Q: What does PBE0-D3(BJ) on r2SCAN+rVV10 geometries give for one HCl molecule in densified glassy SiO2 (remark: not checked against measurements; the glass is a bond-switching model; for the intact gas, which may also react with the glass)?
A: The solution energy at the lowest site (from the free gas, negative if bound, median over 5 cells) is -0.03 eV.

Q: What does transition-state theory on rev-vdW-DF2//r2SCAN+rVV10 give for the reaction [C6H5N]H* + TaCl5 → [C6H5N]TaCl4* + HCl at a full inhibitor layer of aniline (bound by aniline → C6H6N* + ½ H2; 2.6 per nm²) on Mo (110), bare (1.54 nm² surface unit cell, gas-phase pressure of 10 Pa) (remark: not checked against measurements; with estimated vibrations)?
A: The log10 of the net rate per site in s⁻¹, ignoring competing reactions (250 °C) is -4.2, the log10 of the net rate per site in s⁻¹, ignoring competing reactions (400 °C) is -3.4 and the log10 of the net rate per site in s⁻¹, ignoring competing reactions (550 °C) is -2.9.

Task: estimate the HSE06 on r2SCAN+rVV10 geometries result for polar orthorhombic ZrO2 with Ce substituting for 12.5% of the cations (zero stress, single Zr28Ce4O64 SQS cell, homogeneous polarization switching with polar and spacer layers interchanged) (remark: not checked against measurements).
Answer: switching barrier 24.0 meV per formula unit

Task: estimate the BEEF-vdW on rev-vdW-DF2 geometries result for an ordered monolayer of the aminosilane C22H49NSi (O-H* + R-SiMe2(NMe2) → O-SiMe2R* + HNMe2, R = octadecyl) on hydroxylated α-Al2O3(0001), with 15.3 bridging OH per nm² (remark: not checked against measurements; a small difference, which magnifies errors).
Answer: reaction energy per added molecule (on going from 2.04 to 2.56 per nm², negative if favourable) -1.1 eV and reaction energy per added molecule (on going from 2.56 to 3.41 per nm², negative if favourable) 3.4 eV

Task: estimate the r2SCAN+rVV10 result for nonpolar orthorhombic Pbcn HfO2 co-doped with 6.25 cat.% Al and 3.12 cat.% Ti and charge-compensated by vacancies on 1.56% of the oxygen sites (no applied stress, one SQS realization with cell contents Hf29Al2TiO63) (remark: not checked against measurements).
Answer: shortest edge of the pseudocubic cell 4.884 Å, middle edge of the pseudocubic cell 5.158 Å and longest edge of the pseudocubic cell 5.645 Å

Task: estimate the DFT (PBEsol) result for the band of the rock of CH3 bonded to Si (mixed with the antisymmetric Si-C stretch of CH3 bonded to Si; the 3rd highest in wavenumber of 3 such; 2 modes per cell) at the reacting site after the step O-H* + SiMe3(NMe2) → O-SiMe3* + HNMe2 on 4H-SiC(0001), with one OH on each top Si atom (1.0 nm² cell) (remark: not checked against measurements; an idealized termination; the product may have lower forms; rough, from few k-points).
Answer: infrared intensity (per cell, summed over both in-plane directions) 0.9 km/mol

Task: estimate the RPBE//rev-vdW-DF2 result for the reaction OH* → H* + O* on Mo/Si-terminated tetragonal MoSi2(110).
Answer: activation barrier from the adsorbed reactant 0.79 eV

Q: What does PBE0-D3(BJ)//ωB97X-D3(BJ) give for electron-attachment-induced CO loss from gas-phase Rh(CO)4 giving Rh(CO)3⁻ (remark: not checked against measurements)?
A: The thermochemical threshold energy at 0 K is -1.27 eV.

Task: estimate the DD-PBE0 result for the nitrogen-on-oxygen substitutional defect in InGaZnO4 (amorphous) (at an O site originally bonded to Ga at 1.88 Å, Zn at 2.06 Å, Ga at 2.15 Å, In at 2.18 Å, Fermi level at the conduction band minimum, against ½N2 and ½O2) (remark: a learned potential made the glass; not checked against measurements, and a related check on crystals missed; a single hole may be bound too weakly; one site in one model; may include the glass's own relaxation).
Answer: formation energy (charge 0) 4.58 eV

Task: estimate the PBEsol ΔSCF on r2SCAN+rVV10 geometries result for a surface Ti atom (bonded to 5 O, and to Cl of the adsorbate; 0.8 Å below the adsorbate-free surface's top heavy atom) beside the adsorbed product of the step MoO2Cl2 → MoO2Cl* + Cl* on clean anatase TiO2(101) (coverage = 0.86/nm2) (remark: its lab check passed, but had no case like this; the product may have lower forms; less sure for a transition metal in a compound).
Answer: core-level Ti 2p3/2 binding-energy shift (relative to the substrate's own line) -0.18 eV

Task: estimate the vdW-DF2 result for adsorbed NH2 on the NH-terminated TiN(111) surface, with NH groups occupying all of the next N positions (molecular adsorption, coverage 1.08 nm⁻²) (remark: not checked against measurements; an idealized termination; at best metastable, as a reacted form is lower in r2SCAN+rVV10; a bond of the surface opens).
Answer: adsorption energy (negative if bound) -2.22 eV

Task: estimate the HSE06 on r2SCAN geometries result for an O atom (neighbours Zn at 1.90 Å (which has 3 O), Zn at 2.00 Å (4 O), Zn at 2.03 Å (5 O), Zn at 2.06 Å (4 O); 2.94 Å from the defect) at an O vacancy (charge +1; the missing O was bonded to 4 Zn; nearest metals Zn at 1.8 Å, Zn at 1.9 Å, Zn at 2.0 Å, Zn at 2.3 Å and Ga at 3.5 Å) in amorphous indium gallium zinc oxide with an atomic ratio of In:Ga:Zn = 1:1:4 (remark: not checked against measurements; a learned potential made the glass; this form is never the stable one in HSE06).
Answer: isotropic ¹⁷O hyperfine coupling -11.3 MHz, principal ¹⁷O hyperfine value (smallest in size) -1.6 MHz, principal ¹⁷O hyperfine value (middle in size) -1.7 MHz and principal ¹⁷O hyperfine value (largest in size) -30.5 MHz

Task: estimate the r2SCAN+rVV10//rev-vdW-DF2 result for the transfer of hfac from adsorbed BOC(CF3)(CHC(CF3)(O)) to the Ru(0001) surface to leave an adsorbed B atom (hfac: hexafluoroacetylacetonate) (remark: the same calculation in rev-vdW-DF2 missed its lab check; the barrier may be too low, as DFT didn't follow the whole path).
Answer: activation barrier from the adsorbed reactant 1.22 eV

Q: What does DFT-LDA give for GaN with 25% cation-site B doping in the layered-hexagonal (h-BN-type) phase, layers held planar (no applied stress, one SQS realization with cell contents Ga36B12N48) (remark: not checked against measurements)?
A: The lattice constant a is 3.042 Å and the lattice constant c is 5.147 Å.

Q: What does r2SCAN-D4//ωB97X-D3(BJ) give for the gas-phase dissociative electron attachment e⁻ + α-terpinene → C7H9 (SMILES CC1=CC=[C]CC1) + iPr⁻ (parent molecule: 1-isopropyl-4-methyl-1,3-cyclohexadiene) (remark: not checked against measurements)?
A: The thermochemical threshold energy at 0 K is 4.24 eV.

Q: What does r2SCAN meta-GGA give for C on O's site next to interstitial H in monoclinic HfO2 in P21/c (charge +3, on the O site with 3 Hf at 2.04 to 2.14 Å) (remark: such values missed their lab check)?
A: The initial-state O 1s binding-energy shift from the perfect crystal (one atom 1.9 Å from the defect's centre, the lower in value of 2 sorts there) is 2.36 eV, the initial-state O 1s binding-energy shift from the perfect crystal (one atom 1.9 Å from the defect's centre, the higher in value of 2 sorts there) is 2.67 eV, the initial-state O 1s binding-energy shift from the perfect crystal (one atom 2.4 Å from the defect's centre) is 0.81 eV, the initial-state O 1s binding-energy shift from the perfect crystal (one atom 2.5 Å from the defect's centre) is 0.57 eV, the initial-state O 1s binding-energy shift from the perfect crystal (one atom 2.8 Å from the defect's centre) is 0.46 eV and the initial-state O 1s binding-energy shift from the perfect crystal (mean over 2 atoms 2.9 Å from the defect's centre) is 0.62 eV.